First-principles data

Q: What does rev-vdW-DF2 give for CH3 adsorbed on Si-terminated CoSi2(111) precovered with 3.4 (EtCp) per nm² (1.49 nm² cell) (remark: this method missed its lab check on clean surfaces; the layer has a lower arrangement that the search missed; the clean surface's cell may differ in width)?
A: The change in adsorption energy relative to the clean surface (positive = weaker binding) is 0.14 eV.

Task: estimate the r²SCAN+rVV10//rev-vdW-DF2 result for CH2OH adsorbed on Ir(111) precovered with 1.9 (EtCp) per nm² (1.61 nm² cell) (remark: the same calculation in rev-vdW-DF2 missed its lab check on clean surfaces; the clean surface's cell may differ in width).
Answer: change in adsorption energy relative to the clean surface (positive = weaker binding) 0.24 eV

Task: estimate the RPBE//rev-vdW-DF2 result for MoO2(acac)2 adsorbed on Mo(321) precovered with 5.4 CO per nm² (1.67 nm² cell, acac: acetylacetonate) (remark: the same calculation in rev-vdW-DF2 missed its lab check on clean surfaces; an adsorbed state may be short-lived).
Answer: change in adsorption energy relative to the clean surface (positive = weaker binding) 2.37 eV

Task: estimate the rev-vdW-DF2 result for atomic H adsorbed on Al/Ni-terminated NiAl(110) precovered with 3.0 Me-amd per nm² (1.64 nm² cell, Me-amd: N,N'-dimethylacetamidinate) (remark: this method missed its lab check on clean surfaces; the clean surface's cell may differ in width).
Answer: change in adsorption energy relative to the clean surface (positive = weaker binding) -0.12 eV